First-principles data

With r2SCAN+rVV10, we obtain for one Mg atom on free-standing monolayer h-BN with a six-atom hole (one ring) whose 6 rim atoms each carry one H (remark: not checked against measurements) a barrier to pass through the sheet from where it lands of 1.90 eV.
With r2SCAN+rVV10, we obtain for single Li atom on freestanding 1T-SnS2 monolayer with two S vacancies at nearest sites on opposite faces (remark: not checked against measurements) a barrier to pass through the sheet from where it lands of 1.31 eV.
Calculations on isolated lead atom on a free-standing hexagonal BN monolayer with a divacancy with r2SCAN+rVV10 (remark: not checked against measurements; leaving the opening costs more) yield a barrier to pass through the sheet from where it lands of 2.42 eV.
With r2SCAN+rVV10, we obtain for single Cs atom on free-standing graphene with a C monovacancy (remark: not checked against measurements) a barrier to pass through the sheet from where it lands of 10.75 eV.
Calculations on one Na atom on free-standing monolayer 1H-MoS2 with two S vacancies, one in each face and as close as they can be with HSE06+rVV10 on r2SCAN+rVV10 geometries (remark: not checked against measurements) yield a barrier to pass through the sheet from where it lands of 5.97 eV.
Calculations on isolated vanadium atom on a free-standing hexagonal BN monolayer with a divacancy with RPBE on r2SCAN+rVV10 geometries (remark: not checked against measurements; leaving the opening costs more) yield a barrier to pass through the sheet from where it lands of 0.62 eV.
Calculations on single Pd atom on free-standing monolayer 1H-MoSe2 with one Se of the top layer substituted by O with rev-vdW-DF2 on r2SCAN+rVV10 geometries (remark: not checked against measurements) yield a barrier to pass through the sheet from where it lands (from above) of 2.94 eV and a barrier to pass through the sheet from where it lands (from below) of 3.17 eV.
Calculations on single In atom on freestanding 1H-WSe2 monolayer with one Se vacancy in the top Se layer with rev-vdW-DF2 on r2SCAN+rVV10 geometries (remark: not checked against measurements) yield a barrier to pass through the sheet from where it lands (from above) of 6.09 eV and a barrier to pass through the sheet from where it lands (from below) of 5.30 eV.
Calculations on one Sr atom on a free-standing 1H-MoS2 sheet missing one complete MoS_6 trigonal prism with rev-vdW-DF2 on r2SCAN+rVV10 geometries (remark: not checked against measurements; the empty opening is metastable; leaving the opening costs more) yield a barrier to pass through the sheet from where it lands of 1.02 eV.
Calculations on single Al atom on freestanding 1T-ZrS2 monolayer with two S vacancies at nearest sites on opposite faces with r2SCAN+rVV10 (remark: not checked against measurements; the empty opening is metastable) yield a barrier to pass through the sheet from where it lands of 0.85 eV.
Calculations on Ru adatom on a free-standing 1H-WS2 monolayer with two neighbouring V_S2 column vacancies, top and bottom S missing in each with rev-vdW-DF2 on r2SCAN+rVV10 geometries (remark: not checked against measurements; assumes that the spin changes freely; leaving the opening costs more) yield a barrier to pass through the sheet from where it lands of 1.68 eV.
Calculations on single Bi atom on freestanding 1H-phase MoSe2 monolayer with two Se vacancies on opposite faces at nearest sites with r2SCAN+rVV10 (remark: not checked against measurements) yield a barrier to pass through the sheet from where it lands of 2.47 eV.